First-principles data

| Compound | Space group | Theory | Largest on-site spin moment (sphere-integrated) [μB] |
|---|---|---|---|
| orthorhombic Ti3Zn2Sn | Cmmm, No. 65 | r2SCAN | 1.02 |